Simulation summary

Calculations on Sn₂CuAuPd (P3m1) with AM05 (remark: doubtful: it includes the strain energy of another functional's geometry) yield a formation energy of -0.19 eV per atom.

Calculations on IrMo₂ReTa₄ (Pmmm) with PET-OMAD-S (machine-learned potential) yield a formation energy of -0.38 eV per atom.

With DFT (PBEsol), we obtain for ordered Na₀.₅Li₂.₅TeF (I4/mmm) a formation energy of -1.71 eV per atom.

Calculations on Pt₂HfMgSbAs (Fdd2) with LAK (remark: doubtful: it includes the strain energy of another functional's geometry) yield a formation energy of -0.89 eV per atom.